DFT results

Calculations on Cs<sub>2</sub>NaYF<sub>6</sub>:Cr³⁺ under a pressure of 8 GPa with embedded-cluster CASCI(3,5) on r2SCAN orbitals yield an E(²E) of 1.953 eV, a ⁴T_2 absorption of 1.797 eV and an emitted photon energy of 1.449 eV. Calculations on ZrO2: monoclinic ZrO2 with 1 C, 1 N and 1 H added, and 1 O removed, structure 023b4e with our DFT code (PBEsol) yield an energy relative to the starting structure of -0.83 eV. Calculations on Si incorporated into Al<sub>43</sub>Ga<sub>5</sub>N<sub>48</sub> with HSE (32% exact exchange) with Kumagai-Oba charge correction yield a depth of the transition level between the +1 and −1 charge states of 0.0619 eV, a U value of the defect of -0.0141 eV and a vertical ionization energy of the defect of 1.82 eV. With r2SCAN meta-GGA, we obtain for YIrSb (space group Pnma) a calculated E<sub>g</sub> of 0.0 eV. Calculations on a 21-µm-thick zinc-blende BN drift layer with a doping concentration of 2×10¹⁵ cm⁻³ with GGA-PBEsol yield an energy relative to the constituent binaries of 0.0 meV/atom. Calculations on the Ge<sub>2</sub>Ni<sub>2</sub>Th (103) surface (space group I4/mmm) with RPBE yield a H adsorption energy (RPBE) of 0.01 eV, a N adsorption energy (RPBE) of -0.53 eV and a difference in energy of adsorption (H minus N) at the GGA-RPBE level of 0.54 eV. Experiment gives F6PdPt (R-3) a saturation moment per atom of 0.212 μB (LiSbF6 type, 4.2 K, magnetization vs 1/H). With r2SCAN meta-GGA, we obtain for F<sub>6</sub>PdPt (space group R-3) a maximum local magnetic moment of 1.39 μB, a volume magnetization μ<sub>0M</sub> of 0.22 T and an energetic preference for ferromagnetism over the lowest-lying alternative ordering of 5 meV per magnetic atom. Calculations on the marcasite iron disulfide (101) surface (space group Pnnm) (ISPIN = 1) with r2SCAN meta-GGA yield a VBM depth below vacuum of 5.0 eV. Calculations on Na<sub>3</sub>O<sub>3</sub>SV (space group R3c) with HSE06 hybrid DFT yield a calculated minimum direct band gap of 4.37 eV. Calculations on Ni<sub>2</sub>Th<sub>2</sub>CmN<sub>5</sub> (space group Immm) with r2SCAN meta-GGA yield a ρ of 11.13 g/cm³, an E<sub>coh</sub> per atom of 6.06 eV per atom and a total DOS at the Fermi energy of 0.265 per eV per atom. Calculations on K<sub>2</sub>Li<sub>4</sub>O<sub>3</sub> (space group I4/mmm) with r2SCAN meta-GGA yield a ΔE<sub>f</sub> of -1.7 eV per atom. Calculations on MoS<sub>2</sub> with a WS<sub>2</sub> content of 20% and niobium doping of 10^20.05 cm⁻³, for a growth temperature of 1100 °C and an anion share of 0.9 with VASP (PBEsol with hybrid band edges) yield a log10 of the p-type carrier density in 1/cm³ of 18.99, an acceptor ionisation energy of 0.179 eV, a log10 dopant solubility [cm^-3] of 20.56 and a chemical potential excess over saturation of -0.502 eV. Calculations on the AcGe<sub>2</sub>Ni (116) surface (space group I4<sub>1</sub>/amd) (ISPIN = 1) with r2SCAN meta-GGA yield a surface energy per unit area of 1.0 J m-2. With HSE06+D3, we obtain for ScSe<sub>2</sub>Tl (space group P6<sub>3</sub>/mmc) a ΔE<sub>f</sub> of -1.5 eV per atom. Calculations on Si: silicon with 2 Cu and 1 Si added, structure a09a29 with our DFT code (PBEsol) yield an energy relative to the starting structure of 1.05 eV. With r2SCAN+rVV10, we obtain for Sr4PCl5 (space group Immm) a ρ of 3.11 g/cm³, a ΔE vs. competing phases of 23 meV/atom and an E<sub>coh</sub> per atom of 4.32 eV per atom.